DFT results

With DFT (r2SCAN), we obtain for oxygen-vacancy–sulfur complex near the interface of an amorphous Al2O3 film on amorphous InGa3Zn2O8 (0.7 Å deep in a-Al2O3, measured from interface 1) (remark: one site in one model; one charge is only metastable; the glass itself may hold the carrier; includes a wider rearrangement of the stack; an unsure charge correction; its depth differs with its charge; the same calculation in HSE06 missed its lab check) a transition level above valence band of amorphous InGa3Zn2O8 (+4/+3) of -0.10 eV and a transition level above valence band of amorphous InGa3Zn2O8 (+2/0) of 1.82 eV.

Calculations on oxygen-vacancy–nitrogen complex near the interface of an amorphous HfO2 film on amorphous InGa3Zn2O8 (5.8 Å deep in a-HfO2, measured from interface 1) with TASK (remark: one site in one model; a metastable level in HSE06; includes a wider rearrangement of the stack; the same calculation in HSE06 missed its lab check) yield a transition level above valence band of amorphous InGa3Zn2O8 (+4/+3) of 1.26 eV, a transition level above valence band of amorphous InGa3Zn2O8 (+3/+2) of 1.62 eV, a transition level above valence band of amorphous InGa3Zn2O8 (+2/+1) of 2.20 eV and a transition level above valence band of amorphous InGa3Zn2O8 (+1/0) of 1.50 eV.